Computed values

With r²SCAN+rVV10, we obtain for HgBiAs (No. 63) a free-carrier plasma energy without interband screening of 5.65 eV, a minimum principal-axis bare plasma energy ħω_p,min of 3.24 eV, a lowest plasmon excitation energy of 12.51 eV, a negative of the ratio of the real to the imaginary part of the permittivity at 633 nm of 1.3, a solar absorptance of an opaque sample of 21 % and a fraction of daylight transmitted by a 10-nm-thick film of 16 %.